Simulation summary

crystal  space group  theory  remark  ΔE_mix vs. Cmc21 Hg₂MgO₃ and Cmc21 Cd₂MgO₃ [meV per atom]
Mg₂Hg₃CdO₆  P1  MS0  doubtful: it includes the strain energy of another functional's geometry  -2.135